DFT results

## tetragonal Mg-Sc-Ru compound MgSc2Ru [P4/mmm]
DFT (LDA) results
volume: 19 Å³ per atom

## monoclinic Bi1 In6 Sb2 Se1 Te2 [C2/m]
DFT-PBEsol results
bulk elastic modulus: 53 GPa

## monoclinic Al2 In3 Sb1 Se6 [C2/m]
DFT-r2SCAN results
remark: doubtful: the gap is so narrow that the bands may be crossed or inverted
theoretical Eg (direct): 0.585 eV

## orthorhombic ordered Sr0.5Ca0.5ZrO3 [Imm2], on the lattice of SrCaTi2O6
DFT-r2SCAN results
remark: without LO-TO splitting
highest phonon wavenumber at q = 0 (without LO–TO splitting): 946 1/cm

## tetragonal ordered MgS0.8Te0.2 [I-4m2]
DFT-r2SCAN results
remark: without LO-TO splitting
highest phonon wavenumber at q = 0 (without LO–TO splitting): 390 1/cm

## tetragonal InGa6As7 (indium gallium arsenide) [I-4m2]
BEEF-vdW results
volume: 25 Å³ per atom

## hexagonal C1 Ge1 W2 [P63/mmc]
DFT-PBEsol results
volume: 13 Å³ per atom

## orthorhombic Cd1 S2 Se1 Zn2 [C222]
DFT-PBEsol results
volume: 20 Å³ per atom

## hexagonal InScO3 (indium scandium oxide) [P63/mmc], on the lattice of InGaO3
DFT-PBEsol results
mean nearest-neighbour distance: 2.013 angstrom
mean bond length between the Sc site and its 5 nearest neighbours: 1.966 angstrom

## trigonal HfNbN2 (hafnium niobium nitride) [P-3m1]
SevenNet-0 (machine-learned potential) results
Hill shear modulus: 103.1 GPa
E_VRH: 277.4 GPa
C11: 400.8 GPa
C12: 240.0 GPa
C13: 226.3 GPa
C33: 512.0 GPa

## tetragonal Cd1 Li1 P1 Te4 [I-4], -2.4% uniaxial strain along [110], other dimensions held
r2SCAN+rVV10 results
theoretical Eg (direct): 1.326 eV

## tetragonal Pd-Cu-Zn compound PdCuZn2 [P4/mmm]
HSE03 results
DOS within ~0.2 eV of EF: 0.279 states/eV per atom
average band velocity magnitude at EF: 9.728 10⁵ m/s

## montroydite (mercuric oxide)
GW (G₀W₀@r2SCAN) results
theoretical Eg (direct): 3.077 eV

## trigonal InGa2Al3As6 (indium gallium aluminum arsenide) [P3m1], on the lattice of InGa2Al3P6
DD-RSH-CAM results
theoretical Eg (direct): 1.701 eV

## Pt3S8 [R-3]
MACE-MPA-0 (machine-learned potential) results
remark: doubtful: it relaxed to a cell whose proportions differ from the given one's by over 8%
formation energy from the elements: -0.2 eV atom⁻¹

## monoclinic ordered Hf0.5Ti0.5O2 [P2/c]
PET-OMat-S (machine-learned potential) results
κl,avg (300 K): 5.917 W m-1 K-1
isotopically pure lattice thermal conductivity κ_pure at 300 K, averaged over x, y and z: 5.928 W m-1 K-1

## rhombohedral Ti-Nb compound TiNb4 [R-3m]
DFT-r2SCAN results
density: 7.815 g/cm^3
mean nearest-neighbour distance: 2.758 angstrom
lattice parameter along the a axis: 4.705 angstrom
length of lattice vector c: 13.95 angstrom
mean bond length between the Nb site and its 8 nearest neighbours: 2.847 angstrom

## 1T-platinum diselenide, +1.5% shear strain between [11-20] and [0001]
OFR2 results
DOS within ~0.2 eV of EF: 0.173 states/eV per atom
average band velocity magnitude at EF: 3.397 10⁵ m/s

## orthorhombic CsRbAgSb (cesium rubidium silver antimonide) [Ama2]
TASK results
directional harmonic mean hole mass ⟨1/mh*⟩⁻¹: 2.527 m_0

## tetragonal TiZn2Si (titanium zinc silicide) [P4/mmm], +1% biaxial strain in the (001) plane
rSCAN results
volume: 14 Å³ per atom

## orthorhombic Cu2 S3 Si1 [Imm2], -1.5% biaxial strain in the (010) plane
DFT-r2SCAN results
strain energy: 4.111 meV/atom
average in-plane stress (σxx + σyy)/2 (tensile > 0): -2.554 GPa

## hexagonal RbAlSi (rubidium aluminum silicide) [P63/mmc]
PBEsol+SOC results
theoretical energy band gap: 0.2 eV

## OsO2 [P42/mnm], +1.8% shear strain between [110] and [001]
HISS results
theoretical energy band gap: 0.0 eV

## orthorhombic ordered Mg0.75Hg0.25Te [Cmmm]
DFT-PBEsol results
formation energy from the elements: -0.6 eV atom⁻¹